## gas-phase dissociative electron attachment e⁻ + Si(OMe) → Si⁻ + OCH3
PBE0-D3(BJ)//ωB97X-D3(BJ) results
remark: not checked against measurements
minimum energy thermochemically required for the reaction at 0 K: 2.93 eV

## Y substituting for Zr paired with an O vacancy at the 180° domain wall on (010) in polar orthorhombic (Pca2₁) ZrO2, with the tetragonal pattern reversed and the polar layers in register, which is locally Pbca, charge +1, defect at (0, 0, 0) and (0.25, -0.25, -0.25) of the non-polar parent's cell, 3-fold O site, one defect per 54 Å² of wall
LDA on r2SCAN+rVV10 geometries results
remark: not checked against measurements; the defect partly reverses its neighbours; the defect changes its form as the wall passes; a layer can be half reversed, so the wall's places are only nominal; uncorrected for its images' field, which can attract the wall
E_bind (defect–wall, positive when attractive): -0.054 eV